Calculations on gaseous Ti(OMe)4(AsH3) (name: (arsine)tetramethoxotitanium) with ωB97X-D3(BJ) yield a Hirshfeld charge on the Ti atom of 0.62 e, a Hirshfeld charge on each methoxo ligand of -0.16 e and a Hirshfeld charge on the arsine ligand of 0.05 e.